With r²SCAN, we obtain for an In atom (bonded to 4 O at 2.04 to 2.08 Å) in amorphous InGaZnO4 (cooled at 270 K/ps) (defect-free, quenched sample 5) (remark: such values missed their lab check, which had only other elements; a learned potential made the glass) a quadrupole coupling constant C_Q of ¹¹⁵In of -280 MHz and a quadrupolar asymmetry parameter η$_Q$ of 0.41.
With LAK on r2SCAN geometries, we obtain for an In atom (bonded to 5 O; 3.59 Å from the defect) at an O vacancy holding one H (charge +1; as H on metal; the missing O was bonded to 3 In; nearest metals In at 1.9 Å, In at 2.2 Å, In at 2.8 Å, In at 3.3 Å and In at 3.6 Å) in amorphous 10:1:1 indium-gallium-zinc oxide (remark: such values missed their lab check, which had only other elements; a learned potential made the glass) a quadrupole coupling constant C_Q of ¹¹⁵In of 160 MHz.
Calculations on an In atom (bonded to 5 O; to 6 O without the defect; 3.61 Å from the defect) at interstitial H (charge -1; as H on metal; nearest metals Ga at 1.8 Å, In at 2.0 Å, Zn at 2.5 Å, In at 3.1 Å and Ga at 3.2 Å) in amorphous In-Ga-Zn oxide (In:Ga:Zn = 2:1:1) with r²SCAN (remark: such values missed their lab check, which had only other elements; a learned potential made the glass; usually not the lowest form at this charge) yield a quadrupole coupling constant C_Q of ¹¹⁵In of 115 MHz and a quadrupolar asymmetry parameter η$_Q$ of 0.76.
Calculations on an In atom (bonded to 6 O at 2.11 to 2.31 Å) (the highest in coupling of 3 such) in amorphous In2O3 (defect-free, quenched sample 3) with LAK on r2SCAN geometries (remark: such values missed their lab check, which had only other elements; a learned potential made the glass) yield a quadrupole coupling constant C_Q of ¹¹⁵In of 201 MHz.